Computed values

SCAN gives tetragonal KNaO4PTl (I-4) (remark: doubtful: it includes the strain energy of another functional's geometry) a mixing energy relative to Na2TlPO4 and K2TlPO4 in the I-42m structure of -8.524 meV/atom.